Computed values

1. CaIn2As2O7 (R32): r²SCAN E(VB) − E(VB−1) 0.17 eV
2. Na2ScSbSe4 (P2/m): r2SCAN+rVV10 E(VB) − E(VB−1) 0.88 eV
3. YTa3N6 (P21/m): r²SCAN E(VB) − E(VB−1) 0.01 eV
4. KLaTe4 (P4/nbm): r2SCAN+rVV10 E(VB) − E(VB−1) 0.45 eV
5. Na₂CuSbS₃ (P2₁/c): r²SCAN E(VB) − E(VB−1) 0.00 eV
6. RbCd3Br7 (C2/m): r2SCAN+rVV10 E(VB) − E(VB−1) 0.04 eV
7. CsHICl (Pm): r2SCAN+rVV10 E(VB) − E(VB−1) 0.09 eV
8. KRhO₂ (R3̄m): r²SCAN E(VB) − E(VB−1) 0.75 eV